Simulation summary

crystal  space group  system  theory  remark  result
AlAs  -  Cuᵢ, charge +1, no free-carrier scattering  HSE06 (partly with r²SCAN force constants) + T-matrix and Boltzmann transport  the same calculation in r2SCAN missed its lab check on dopants that give free carriers; the defect's scattering is probably a little low  defect concentration for a 10% reduction in lattice thermal conductivity at room temperature 2.4e+18 cm⁻³; defect concentration for a 50% reduction in lattice thermal conductivity at room temperature 3.8e+19 cm⁻³
Ru  P6₃/mmc, #194  freestanding NW (wire axis ∥ [0001], D = 0.64 nm), 10 atoms per repeat  PBEsol on rescaled r²SCAN geometries  this method missed its lab check on elements' work functions  work function 4.52 eV
OH adsorbed on amorphous Al2O3 with 7.2 OH per nm²  -  coverage 0.90 per nm², intact  r²SCAN+rVV10  one small patch, and a learned potential made the glass; the surface is metastable, as it has a lower form; at best metastable, as a reacted form is lower in r2SCAN+rVV10  shortest bond from adsorbate O to surface Al 1.88 Å; largest O-H bond length change upon adsorption -0.005 Å
an isolated pair of neutral Rb and La atoms  -  lowest electronic state found, classical scattering by the repulsive part of the potential, by centre-of-mass energy  scalar-relativistic Hartree-Fock  not checked against measurements  σMT(E = 100 eV) 6.16 Å²; σMT(E = 300 eV) 3.66 Å²; σMT(E = 1000 eV) 1.90 Å²; σMT(E = 3000 eV) 1.00 Å²
thermal (plasma-free) ALD of Mo on Mo(321), Mo(CO)₆ + N₂H₄ chemistry  -  doses: 10 Pa for 2 s then 100 Pa for 10 s, with 5 s purges  a mean-field microkinetic model on r²SCAN+rVV10//rev-vdW-DF2 (worse than guessing on published processes)  this model missed its lab check; every site acts as a step edge in the model; the model has no sink for the precursor's carbon, so any that stays limits growth; saturation is unsure, as dense layers rebuild the surface; unlimited, CVD-like growth from an endless supply of gas, with solid C favoured; the precursor alone deposits more if its residues can form a compound  net Mo gain per ALD cycle at a substrate temperature of 300 °C 1000 atoms/nm²
gas-phase dissociative electron attachment e⁻ + MoCp2(OH) → MoCp(OH) + Cp⁻  -  -  B2GP-PLYP-D3(BJ)//ωB97X-D3(BJ)  not checked against measurements  thermochemical threshold at 0 K 1.57 eV
4H-SiC (0001̄) surface with all dangling bonds capped by H  -  reaction SiCl2(g) + H* → SiHCl2* (insertion in a surface bond) at a surface C atom, 0.98 nm² cell  HSE06-D3(BJ)//r²SCAN+rVV10 with a ωB97M-V cluster correction  not checked against measurements  E_ads before reaction (negative = bound) -0.43 eV; product energy referenced to the separated reactants -2.09 eV
aqueous cleavage of the Si-O bond of Si(OH)3-OAl(OH)3⁻ (a cluster model of a silicate of Al) by F⁻  -  3 further explicit waters, etchant at 1 mol/L, an alternative to the lowest path found, associative path  PBE0-D3(BJ)/SMD//B3LYP-D4  this method missed its lab check; continuum solvation is poor at so high a charge; the metal has fewer neighbors than in many solids, so may react far more easily than its film; the metal may hold too few waters; forms with a further bridge, which can be much lower, were left out  ΔG‡(25 °C, largest rise from reactants or any earlier minimum) 103.1 kJ/mol